First-principles data

intermetallic NiPd₇Pt₄ (space group No. 164); r2SCAN; electrons per atom (filled shells, Ni 3d) 8.6; band centre from the Fermi level (filled shells, Ni 3d) -2.28 eV; electrons per atom (filled shells, Pd 4d) 9.2; band centre from the Fermi level (filled shells, Pd 4d) -2.71 eV; electrons per atom (filled shells, Pt 5d) 8.9; band centre from the Fermi level (filled shells, Pt 5d) -3.21 eV
Y₂CoPt₃Si₄ (yttrium cobalt platinum silicide) (space group No. 115); r2SCAN; mean Bader charge (Y) 1.80 e; mean Bader charge (Co) -0.23 e; mean Bader charge (Pt) -2.22 e; mean Bader charge (Si) 0.82 e